With ωB97M-V//ωB97X-D3(BJ), we obtain for the gas-phase dissociative ionization e⁻ + BH2(NH3) → BH(NH3)⁺ + H + 2 e⁻ (remark: not checked against measurements) a 0 K thermochemical threshold energy of 10.33 eV.
Calculations on the gas-phase DEA pathway of TaF5(AsH3) with TaF5⁻ as the ionic fragment and AsH3 as the neutral fragment with r2SCAN-D4//ωB97X-D3(BJ) (remark: not checked against measurements) yield a 0 K thermochemical threshold energy of -0.62 eV.
Calculations on dissociative electron attachment to gas-phase ZrOI2 yielding ZrOI⁻ + I with ωB97M-V//ωB97X-D3(BJ) (remark: not checked against measurements; includes a large, rough spin-orbit shift; spin-contaminated) yield a 0 K thermochemical threshold energy of 1.97 eV.
Calculations on the gas-phase ion-pair formation e⁻ + GeMe3Et → GeMe3⁺ + C2H5⁻ + e⁻ with B2GP-PLYP-D3(BJ)//ωB97X-D3(BJ) (remark: not checked against measurements) yield a 0 K thermochemical threshold energy of 9.85 eV.
With ωB97M-V//ωB97X-D3(BJ), we obtain for dissociative ionization of gas-phase ClO2F by electron impact to give ClOF⁺ + O + 2e⁻ (remark: not checked against measurements) a 0 K thermochemical threshold energy of 13.66 eV.
With B2GP-PLYP-D3(BJ)//ωB97X-D3(BJ), we obtain for the gas-phase dissociative electron attachment e⁻ + Si(NMe2)3(NEtMe) → Si(NMe2)2(NEtMe) + NMe2⁻ (remark: not checked against measurements) a 0 K thermochemical threshold energy of 3.76 eV.
With r2SCAN-D4//ωB97X-D3(BJ), we obtain for the gas-phase dissociative electron attachment e⁻ + TaMe4 → TaMe3 + CH3⁻ (remark: not checked against measurements; a structure keeps a stray imaginary mode; a ground state's spin is unsure) a 0 K thermochemical threshold energy of 3.03 eV.
Calculations on the gas-phase dissociative ionization e⁻ + Zn(OH)(hfac) → Zn(hfac) + OH⁺ + 2 e⁻ (hfac: hexafluoroacetylacetonato) with PBE0-D3(BJ)//ωB97X-D3(BJ) (remark: not checked against measurements) yield a 0 K thermochemical threshold energy of 16.91 eV.
Calculations on the gas-phase dissociative ionization e⁻ + Mo(CO)2(NH3) → Mo(CO)(NH3)⁺ + CO + 2 e⁻ with PBE0-D3(BJ)//ωB97X-D3(BJ) (remark: not checked against measurements; a ground state's spin is unsure) yield a 0 K thermochemical threshold energy of 7.45 eV.
With ωB97M-V//ωB97X-D3(BJ), we obtain for the gas-phase dissociative ionization e⁻ + BH2(NMe2) → BH2⁺ + NMe2 + 2 e⁻ (remark: not checked against measurements) a 0 K thermochemical threshold energy of 13.85 eV.
Calculations on the gas-phase dissociative electron attachment e⁻ + BCl3 → BCl2⁻ + Cl with PBE0-D3(BJ)//ωB97X-D3(BJ) (remark: not checked against measurements) yield a 0 K thermochemical threshold energy of 3.85 eV.
With r2SCAN-D4//ωB97X-D3(BJ), we obtain for the gas-phase dissociative ionization e⁻ + SiF3(OiPr) → SiF2(OiPr)⁺ + F + 2 e⁻ (remark: not checked against measurements) a 0 K thermochemical threshold energy of 14.53 eV.
Calculations on the gas-phase dissociative ionization e⁻ + Mo(dmae)2 → Mo(dmae)⁺ + dmae + 2 e⁻ (dmae: 2-dimethylaminoethoxo) with PBE0-D3(BJ)//ωB97X-D3(BJ) (remark: not checked against measurements; a ground state's spin is unsure) yield a 0 K thermochemical threshold energy of 10.19 eV.
With B2GP-PLYP-D3(BJ)//ωB97X-D3(BJ), we obtain for the gas-phase dissociative ionization e⁻ + In(MeCp)Me → InMe + MeCp⁺ + 2 e⁻ (remark: not checked against measurements; a ground state's spin is unsure) a 0 K thermochemical threshold energy of 9.07 eV.
With ωB97M-V//ωB97X-D3(BJ), we obtain for the gas-phase dissociative ionization e⁻ + Al(OiPr) → Al + OiPr⁺ (rearranged) + 2 e⁻ (remark: not checked against measurements) a 0 K thermochemical threshold energy of 10.71 eV.
Calculations on dissociative ionization of gas-phase WF2Cl2 by electron impact to give WF2Cl⁺ + Cl + 2e⁻ with r2SCAN-D4//ωB97X-D3(BJ) (remark: not checked against measurements; a ground state's spin is unsure) yield a 0 K thermochemical threshold energy of 12.12 eV.
Calculations on the gas-phase dissociative ionization e⁻ + Ti(allyl)Cl3 → TiCl3 + allyl⁺ + 2 e⁻ with B2GP-PLYP-D3(BJ)//ωB97X-D3(BJ) (remark: not checked against measurements) yield a 0 K thermochemical threshold energy of 10.01 eV.
Calculations on dissociative electron ionisation of an isolated CrOF molecule giving neutral CrO, F⁺ and 2 outgoing electrons with B2GP-PLYP-D3(BJ)//ωB97X-D3(BJ) (remark: not checked against measurements; spin-contaminated) yield a 0 K thermochemical threshold energy of 23.10 eV.
Calculations on dissociative electron attachment to gas-phase NiBr(NH2) yielding Ni(NH2)⁻ + Br with ωB97M-V//ωB97X-D3(BJ) (remark: not checked against measurements; a ground state's spin is unsure) yield a 0 K thermochemical threshold energy of 2.87 eV.
With PBE0-D3(BJ)//ωB97X-D3(BJ), we obtain for the gas-phase dissociative ionization e⁻ + GeCl3(dmae) → GeCl3⁺ + dmae + 2 e⁻ (dmae: 2-dimethylaminoethoxo) (remark: not checked against measurements) a 0 K thermochemical threshold energy of 12.02 eV.
Calculations on the reaction Rh(NH2)(g) + e⁻ → Rh⁺(g) + NH2(g) + 2e⁻ with CCSD(T)//ωB97X-D3(BJ) (remark: not checked against measurements; an atom's spin-orbit lowering may be too small) yield a 0 K thermochemical threshold energy of 9.98 eV.
Calculations on the OH⁻ + GeH fragmentation channel in DEA to gaseous GeH(OH) with r2SCAN-D4//ωB97X-D3(BJ) (remark: not checked against measurements) yield a 0 K thermochemical threshold energy of 2.60 eV.
Calculations on the gas-phase ion-pair formation e⁻ + AsMe2(NCO) → AsMe2⁺ + NCO⁻ + e⁻ with ωB97M-V//ωB97X-D3(BJ) (remark: not checked against measurements) yield a 0 K thermochemical threshold energy of 7.76 eV.
With PBE0-D3(BJ)//ωB97X-D3(BJ), we obtain for electron-impact ion-pair formation from gas-phase SnF2(NH2) giving SnF(NH2)⁺ and F⁻ (remark: not checked against measurements) a 0 K thermochemical threshold energy of 8.69 eV.